First-principles data

Task: estimate the optB88-vdW//rev-vdW-DF2 result for SiIN(CH3)2_ads → SiN(CH3)2_ads + I_ads on silicon-terminated Mo3Si(110) (remark: not checked against measurements).
Answer: reaction energy (each species adsorbed separately) 0.07 eV